MACE-MPA-0 (machine-learned potential) run on NbRe2 (space group P-3m1) finished: elastic constant C11 = 321.2 GPa, elastic constant C12 = 209.5 GPa, elastic constant C13 = 152.3 GPa, elastic constant C33 = 237.1 GPa, elastic constant C44 = 6.13 GPa